Computed values

## Mg2Hg3Te5 (I-4m2, No. 119)
PBEsol results
lowest optical phonon at the zone centre (negative if imaginary): 20.24 cm⁻¹
onset of strong absorption (10 per μm): 1.599 eV
reflectance at 589 nm: 36.18 %
refractive index at 589 nm: 3.428
extinction coefficient at 589 nm: 1.371
refractive index at 193 nm: 1.264

## AuAl (P21/m, No. 11), +0.5% uniaxial deformation along [001]
HSE06 results
calculated band gap: 0.00 eV
experimental value: unstrained AuAl (monoclinic B31, P21/m): band gap = 0 eV (metallic, no gap)